DFT results

Calculations on the interface between ErAu₂ and 3C-SiC(001) with r2SCAN yield an interfacial energy of 1.94 J/m².
Calculations on Se in place of As at the interface of Al(001) on GaAs(001), ending in As (1.56×10¹⁴ per cm²) with r2SCAN (remark: an idealized interface; this method failed its lab check on Si and Ge) yield an E(As site, bulk GaAs) − E(main interface site) of 0.95 eV, an energy for As-site substitution in the seventh GaAs atomic plane with respect to the main interfacial site of 0.76 eV, a relative energy (substituting for As in atomic layer 3 of GaAs, vs. main interface site) of 0.33 eV and an energy on the As site in the first atomic layer of GaAs relative to the main interface site of 0.00 eV.
With HSE06 + SOC, we obtain for In₀.₁₈₇₅Ga₀.₈₁₂₅As₀.₁₈₇₅Sb₀.₈₁₂₅/AlₓGa₁₋ₓSb (x = 0.6875) (substrate: InAs(110)) a CBM of Al₀.₆₈₇₅Ga₀.₃₁₂₅Sb relative to In₀.₁₈₇₅Ga₀.₈₁₂₅As₀.₁₈₇₅Sb₀.₈₁₂₅ of 0.696 eV, a VBM of In₀.₁₈₇₅Ga₀.₈₁₂₅As₀.₁₈₇₅Sb₀.₈₁₂₅ relative to Al₀.₆₈₇₅Ga₀.₃₁₂₅Sb of 0.210 eV, a calculated band gap of In₀.₁₈₇₅Ga₀.₈₁₂₅As₀.₁₈₇₅Sb₀.₈₁₂₅ of 0.367 eV and a calculated band gap of Al₀.₆₈₇₅Ga₀.₃₁₂₅Sb of 1.273 eV.
Calculations on interstitial H at the PtSi(110)/Si₀.₅Ge₀.₅(111) interface (0.63×10¹⁴ cm⁻²) with r2SCAN (remark: another sort of site lies lower; an idealized interface; this method failed its lab check) yield a dopant energy at the interface relative to that in bulk Si₀.₅Ge₀.₅ of -1.44 eV and a dopant energy at the interface relative to that in bulk PtSi of -1.57 eV.
With HSE06 + SOC, we obtain for ZnS0.5Te0.5/Zn0.8125Mg0.1875Se on ZnS0.5Te0.5(110) a CBM of Zn₀.₈₁₂₅Mg₀.₁₈₇₅Se relative to ZnS₀.₅Te₀.₅ of -0.307 eV, a VBM of ZnS₀.₅Te₀.₅ relative to Zn₀.₈₁₂₅Mg₀.₁₈₇₅Se of 0.588 eV, a calculated band gap of ZnS₀.₅Te₀.₅ of 2.160 eV and a calculated band gap of Zn₀.₈₁₂₅Mg₀.₁₈₇₅Se of 2.441 eV.
With r²SCAN+rVV10, we obtain for the W₂C(010)/cubic GaN(110) interface (remark: this method failed a lab check: work of separation) a work of separation of 3.22 J/m².
Calculations on Cmc21 WP2(010) on P-3m1 Ta2C(10-10) with r²SCAN+rVV10 yield a work of separation of 5.29 J/m², a shortest nearest-neighbour distance across the interface of 2.50 angstrom and a V_CPD of 0.78 eV.
With r²SCAN+rVV10 with HSE06 band edges, we obtain for a DyH₂(111) contact to YNbO₄(22-1) (remark: this method failed a lab check: a barrier's change between two metals on one substrate; 4f levels left out) an electron injection barrier of 0.52 eV and a hole injection barrier of 4.67 eV.
With r²SCAN+rVV10 with HSE06 band edges, we obtain for SrBi₂Ta₂O₉(100) grown on SnO(001) a VBM of SrBi₂Ta₂O₉ relative to SnO of -2.96 eV and a CBM of SrBi₂Ta₂O₉ relative to SnO of 0.53 eV.
Calculations on AlₓGa₁₋ₓN (x = 0.4375)/In₀.₁₈₇₅Al₀.₃₇₅Ga₀.₄₃₇₅N (substrate: GaN(0001)) with HSE06 + SOC yield a CBM of In₀.₁₈₇₅Al₀.₃₇₅Ga₀.₄₃₇₅N relative to Al₀.₄₃₇₅Ga₀.₅₆₂₅N of -0.584 eV, a calculated band gap of Al₀.₄₃₇₅Ga₀.₅₆₂₅N of 4.003 eV and a calculated band gap of In₀.₁₈₇₅Al₀.₃₇₅Ga₀.₄₃₇₅N of 3.201 eV.
With r²SCAN+rVV10, we obtain for InP(110) grown on CuAlTe₂(110), coincidence cell 3 (remark: this method missed its lab check) a VBM of InP relative to CuAlTe₂ of -0.60 eV and a CBM of InP relative to CuAlTe₂ of -1.11 eV.
Calculations on a RuAl(111) contact to hexagonal MoS₂(0001) with r²SCAN+rVV10 with HSE06 band edges (remark: this method failed a lab check: a barrier's change between two metals on one substrate) yield an electron injection barrier of 0.74 eV and a hole injection barrier of 0.71 eV.
With r²SCAN+rVV10, we obtain for the YScO₃(001)/BiOI(001) interface a work of separation of 0.34 J/m², a shortest nearest-neighbour distance across the interface of 3.29 angstrom and an interface dipole barrier of 0.30 eV.
With r²SCAN+rVV10 with HSE06 band edges, we obtain for Bi(0001) on a rhombohedral trifluoride-type AlF₃(01−12) substrate an electron injection barrier of 2.11 eV.
Calculations on the SrSe(100)/BeS(100) interface with r²SCAN+rVV10 yield a work of separation of 0.78 J/m², a shortest nearest-neighbour distance across the interface of 2.20 angstrom and an interface dipole barrier of -1.13 eV.
Calculations on Mo on diamond(001) with r2SCAN yield an interfacial energy of 4.02 J/m².
Calculations on β-AlInₓGa₁₋ₓO₃ (x = 0.5)/β-Ga₂O₃ (substrate: β-Al₀.₂₅Ga₁.₇₅O₃(−201)) with a dielectric-dependent hybrid + SOC (remark: this method failed a lab check: barrier for holes) yield a VBM of β-AlIn₀.₅Ga₀.₅O₃ relative to β-Ga₂O₃ of 0.253 eV.
With HSE06 + SOC, we obtain for InₓGa₁₋ₓSb (x = 0.3125)/InₓAl₁₋ₓAs (x = 0.9375) (substrate: GaSb(001)) a CBM of In₀.₉₃₇₅Al₀.₀₆₂₅As relative to In₀.₃₁₂₅Ga₀.₆₈₇₅Sb of -0.715 eV, a VBM of In₀.₃₁₂₅Ga₀.₆₈₇₅Sb relative to In₀.₉₃₇₅Al₀.₀₆₂₅As of 0.722 eV, a calculated band gap of In₀.₃₁₂₅Ga₀.₆₈₇₅Sb of 0.351 eV and a calculated band gap of In₀.₉₃₇₅Al₀.₀₆₂₅As of 0.359 eV.
With r²SCAN+rVV10, we obtain for the Mo₂C(010)/TaB₂(0001) interface a work of separation of 5.34 J/m², a shortest nearest-neighbour distance across the interface of 2.13 angstrom and a V_CPD of -0.44 eV.
Calculations on the crystalline Mo₃Ti/Al₂O₃ interface, with 4.5 O/nm² at the interface with r2SCAN (remark: a learned potential made the glass) yield a vacuum work function of the separated metal slab of 4.976 eV and an unrelaxed work of separation of 2.012 J/m².
With r²SCAN+rVV10 with HSE06 band edges, we obtain for the IrO₂(110)–1L MoSe₂ interface (remark: this method failed a lab check: a barrier's change between two contacts, against spectra) an electron injection barrier of 1.474 eV and a hole injection barrier of 0.331 eV.
With r²SCAN+rVV10, we obtain for P63/mmc Ti2AlC(0001) on F-43m InAs(110) a shortest nearest-neighbour distance across the interface of 2.46 angstrom and an interface dipole barrier of 0.58 eV.
With HSE06 + SOC, we obtain for In0.125Al0.875N/AlN on AlN(0001) a CBM of AlN relative to In₀.₁₂₅Al₀.₈₇₅N of 0.869 eV, a calculated band gap of In₀.₁₂₅Al₀.₈₇₅N of 4.462 eV and a calculated band gap of AlN of 5.636 eV.
Calculations on CdCl₂(0001) grown on ZnO(0001)A with r²SCAN+rVV10 with HSE06 band edges yield a VBM of CdCl₂ relative to ZnO of -1.80 eV and a CBM of CdCl₂ relative to ZnO of 0.54 eV.
Calculations on the Sb₂Te(0001)/AlP(110) interface with r²SCAN+rVV10 (remark: this method failed a lab check: work of separation) yield a work of separation of 0.46 J/m².
Calculations on the YB₄(110)/As₂Te₃(100) interface with r²SCAN+rVV10 (remark: this method failed a lab check: work of separation) yield a work of separation of 2.02 J/m².
With r²SCAN with HSE06 band edges, we obtain for PtGa2 on H-terminated diamond(111) (remark: this method failed its lab check) an electron injection barrier of 4.77 eV and a hole injection barrier of 0.53 eV.
With r²SCAN+rVV10, we obtain for the TiRe(110)/SrMg₂N₂(0001) interface a shortest nearest-neighbour distance across the interface of 1.86 angstrom and an interface dipole barrier of 2.78 eV.
Calculations on the Cu(111)–1L antimonene interface with r²SCAN+rVV10 with HSE06 band edges (remark: this method failed a lab check: a barrier's change between two contacts, against spectra) yield an electron injection barrier of 0.668 eV and a hole injection barrier of 0.801 eV.
With r2SCAN, we obtain for the interface between Nb₃Sb and AlN(0001) an interfacial energy of 2.40 J/m².
Calculations on Pd(111) on a scheelite-type HfGeO₄(001) substrate with r²SCAN+rVV10 (remark: this method failed a lab check: a work of adhesion's change between two substrates) yield a work of separation of 1.20 J/m², an interfacial work of adhesion (bounded above by 2γ of the metal) of 1.20 J/m² and a θ_c of 111 deg.
With r²SCAN with HSE06 band edges, we obtain for the interface between Zr and GaSb(110) (remark: this method failed a lab check: a barrier's change between two contacts on one III–V crystal; this method failed a lab check: a barrier's change between two nitrides or other such compounds on Si or Ge) an electron injection barrier of 0.40 eV and a hole injection barrier of 0.14 eV.